Formula  Space group  System  Functional  Remark  Result
Ag2CdGeSe4  Pna21  -  r²SCAN  -  bulk modulus B0 50 GPa
TiW2Si6  C222  -  Meep, on r2SCAN  -  248 nm extinction ratio as a wire-grid polarizer 40.0 dB; 248 nm transmittance as a wire-grid polarizer 42 %
Ba3P4  Fdd2  -  r²SCAN  -  E_form -1.17 eV/atom
Zr2Se3  C2/m  (010) slab  r2SCAN+rVV10  -  E_vac − EF 4.27 eV
RbNb4HO5  P4/mmm  -  r²SCAN  -  vF (rms) 4.55 10⁵ m/s
LiCaSn  P-6m2  -  r²SCAN  -  atomic volume 25.0 A^3/atom
Mn3Sn(PO4)4  Pm  -  r2SCAN+U  -  E_form -2.31 eV/atom
Hf2Sb3Te  Pnnm  (010) slab  r2SCAN+rVV10  -  surface energy σ 0.87 J/m2
kambaldaite (NaNi4(CO3)3(OH)3·3H2O)  -  -  r2SCAN+U  -  E_form -1.35 eV/atom
MnNi15Zn4  P4/mmm  -  r2SCAN, with independent particles  -  extinction coefficient κ of the film at a wavelength of 193 nm 1.82; 193 nm refractive index (RI) of the film 1.21
LiVOF3  P21  -  r2SCAN+U  without scattering by spins  a-axis lattice thermal conductivity κ_lat at 300 K (r2SCAN+U, phonon BTE) 3.63 W/(m·K); b-axis lattice thermal conductivity κl at T = 300 K from Boltzmann transport theory at the r²SCAN+U level 3.80 W/(m·K); c-axis lattice thermal conductivity at 300 K from the Boltzmann transport equation with r2SCAN+U 2.16 W/(m·K); largest principal value of the r2SCAN+U BTE lattice thermal conductivity tensor at 300 K 3.80 W/(m·K); directionally averaged isotopically pure lattice thermal conductivity κ_lat at 300 K from the Boltzmann transport equation with r²SCAN+U 3.08 W/(m·K)
LuCoGe  Pnma  -  r²SCAN  -  maximum local moment m_max 1.12 Bohr magnetons; magnetization 0.00 T; Fermi-level spin polarization magnitude 0.00 %; magnetic energy difference ΔE = E_other − EFM (lowest-energy other order) -58 meV per magnetic atom
TaNb2B2  P4/mbm  (110) surface  r²SCAN  -  surface energy σ 3.43 J/m2
Pr4Cu2O7  C2/m  -  r2SCAN+rVV10  -  crystal density 6.81 g cm⁻³; energy above the lowest-energy combination of other phases 37 meV atom⁻¹
Pt2S3  R-3m  -  optB86b-vdW  -  atomic volume 17.9 A^3/atom
Zr(SeO4)2  Pnma  -  r²SCAN  -  E_form -1.44 eV/atom
orthorhombic GdCrO3  -  -  r2SCAN+U  the magnetic order is undecided  maximum local moment m_max 6.85 Bohr magnetons; magnetization 0.00 T; magnetic energy difference ΔE = E_other − EFM (lowest-energy other order) -25 meV per magnetic atom
beta-TaON  -  -  r²SCAN  -  high-frequency dielectric constant ε∞ (r2SCAN) 7.89
Ti4AlC2  Cmcm  -  r²SCAN  -  total magnetic moment per atom 0.00 Bohr magnetons per atom
alpha-V2O5  -  -  r2SCAN+U, from the elastic constants  -  polycrystalline longitudinal sound velocity 5.72 km/s; polycrystalline shear wave velocity vs 3.21 km/s; Debye characteristic temperature from elastic data 425 K
Mg4PdGa2  Cmmm  -  r²SCAN  -  atomic volume 18.7 A^3/atom
melilite-type Ba2MgGe2O7  -  -  r2SCAN+U  -  shear modulus 37 GPa; E 96 GPa
orthorhombic SrGe2  -  -  r²SCAN  -  E_form -0.56 eV/atom
InVO4  Cmcm  wavelength: 190, thickness: 2000, diameter: 50, bias: 3, gap: HSE06, bands: semilocal  AMSET (on r2SCAN's bands)  -  photodiode electron mobility μn 3.8 cm2/V·s; μp in the photodiode 8.2 cm2/V·s
spinel CuCo2S4  -  -  r²SCAN  -  E_form -0.52 eV/atom
Mn3Al2B2  P2/m  wavelength: 532, thickness: 10  r²SCAN  -  smallest principal value of ħω_p 1.88 eV; ratio of the second-largest to the largest principal plasma energy 0.89; R at 532 nm 48 %; −ε1/ε2 at 532 nm 0.00; CIE 1976 lightness (L*) 75; a* 1
L21 ScCu2Al  -  -  Meep, on r2SCAN  -  365 nm extinction ratio as a wire-grid polarizer 29.9 dB; 365 nm transmittance as a wire-grid polarizer 65 %
cubic antiperovskite Ca3PN  -  -  r²SCAN  -  shear modulus 58 GPa; E 136 GPa
SbTeS  C2/m  -  HSE06, intrinsic part, bands filled at 300 K  -  spin Hall conductivity σSH from the HSE06 hybrid functional -2 ħ/e S/cm; HSE06 intrinsic SHC for a spin current polarized along its flow direction 4 ħ/e S/cm
MgZn4Se5  P3m1  -  HSE  -  calculated minimum direct energy gap 2.45 eV; crystal density 4.75 g cm⁻³; energy above the lowest-energy combination of other phases 11 meV atom⁻¹
2H-AgGaO2  P63/mmc  (11-20) slab  r²SCAN  -  surface energy σ 1.11 J/m2
CuInSiSe4  I-4  -  r²SCAN  -  shear modulus 21 GPa; E 53 GPa